Simulation summary

Sc₃GaO₆ (R3̄, no. 148) by r2SCAN+D3(BJ) → ⟨ε_∞⟩ 4.176, mean long-wavelength refractive index 2.043, birefringence (n_e − n_o) -0.015